Q: What does HSE06 on r2SCAN geometries give for an O atom (bonded to 1 Ga and 3 Zn; 3.79 Å from the defect) at interstitial H (charge -1; as a hydroxyl; nearest metals Zn at 2.4 Å, Zn at 2.4 Å, In at 2.6 Å, Zn at 2.7 Å and Zn at 2.7 Å) in In-Ga-Zn oxide (amorphous, 1:3:6 metal atomic ratio) (remark: such values missed their lab check; a learned potential made the glass; metals trap two of the electrons, and in HSE06 such forms are almost never as stable as charge +1; the sign means little, as η is near 1)?
A: The C_Q (e²qQ/h) of ¹⁷O is 2.21 MHz.

Task: estimate the r2SCAN with semicore states result for an O atom (bonded to 2 In and 2 Zn at 1.93 to 2.26 Å) in a-InGaZnO4 (cooling rate 270 K/ps) (quenched structure 8, no defects) (remark: such values missed their lab check; a learned potential made the glass).
Answer: C_Q (e²qQ/h) of ¹⁷O -1.52 MHz

Q: What does LAK on r2SCAN geometries give for an O atom (bonded to 3 In; 3.75 Å from the defect) at interstitial H (charge +1; as a hydroxyl; nearest metals In at 2.9 Å, In at 2.9 Å, In at 2.9 Å, In at 3.1 Å and In at 3.1 Å) in amorphous In2O3 (a-In2O3) (remark: such values missed their lab check; a learned potential made the glass)?
A: The C_Q (e²qQ/h) of ¹⁷O is 5.58 MHz.

Q: What does r2SCAN give for an O atom (bonded to 3 In and 1 Ga; 3.70 Å from the defect) at an O vacancy (charge 0; the missing O was bonded to 3 In and 1 Zn; nearest metals Zn at 1.8 Å, In at 1.9 Å, In at 2.1 Å, In at 2.2 Å and In at 3.6 Å) in In-Ga-Zn oxide (amorphous, 2:1:1 metal atomic ratio) (remark: such values missed their lab check; a learned potential made the glass; includes a lasting rearrangement of the glass)?
A: The C_Q (e²qQ/h) of ¹⁷O is -1.64 MHz and the quadrupole asymmetry parameter η is 0.51.